Task: estimate the r2SCAN on HSE06 geometries result for Ti on Hf's site next to interstitial N in monoclinic HfO2 (P21/c) (charge +2, spin 1/2, about C1 symmetry).
Answer: summed spin population Σρ(Hf) 0.02 electrons, summed spin population Σρ(N) 0.66 electrons, summed spin population Σρ(O) 0.31 electrons and summed spin population Σρ(Ti) 0.01 electrons